Computed values

- In5Al3As8 (Pm), neutral In vacancy (site 5 of 5), 32 atoms per supercell, pure elements as reference: PET-OMAD-S+D3(BJ) (machine-learned potential) ΔEf 3.00 eV
- BaSr2Sc2O6 (I4/mmm), neutral Sr self-interstitial, cell size N_atoms = 33: hybrid DFT (HSE06) (remark: doubtful: the run may have ended in a false, metastable or unconverged electronic or spin state) calculated max. energy gap near EF 2.732 eV, calculated energy gap between occupied and unoccupied states 0.495 eV
- HfTiSe2Te2 (Cm), sheet, 1 layer: rVV10 ΔHf -0.82 eV per atom
- Mg2Pt3Al(0 1 0) surface (Cmmm), 12.3 Å thick film: SevenNet-0 (machine-learned potential) surface energy per unit area 1.33 J/m^2
- ZrCo2Ni4(1 0 1) surface (I4/mmm), 11.0 Å thick film: DFT (PBEsol) surface energy per unit area 2.61 J/m^2
- VPd3Cu2(1 0 1) surface (P4/mmm), 13.2 Å thick film: DFT (LDA) (remark: doubtful: it includes the strain energy of another functional's geometry) surface energy per unit area 2.42 J/m^2
- Na2Cu2ZrS4(0 1 0) surface (C2/m), 5.5 Å thick film: hybrid DFT (HSE06) calculated smallest direct gap 1.512 eV
- LaPtGa2(0 0 1) surface (Cmcm), 8.6 Å thick film: hybrid DFT (HSE06) E_vac − EF 3.83 eV